Calculated properties

| formula | symmetry | system | functional | result |
|---|---|---|---|---|
| ZnBe2S3 | #43 | S(Zn) | r2SCAN with HSE06 band edges | (1+/2+) CTL above the VBM 0.30 eV; (1+/2+) CTL below the CBM 3.80 eV; (0/1+) CTL above the VBM 1.00 eV; (0/1+) CTL below the CBM 3.10 eV; (1−/0) CTL above the VBM 2.32 eV; (1−/0) CTL below the CBM 1.78 eV |
| MgTe | F-43m | I on Te's site | r2SCAN+rVV10 with HSE06 band edges | (0/1+) CTL above the VBM 3.11 eV; (0/1+) CTL below the CBM 0.22 eV; (1−/0) CTL above the VBM 3.33 eV; (1−/0) CTL below the CBM 0.00 eV |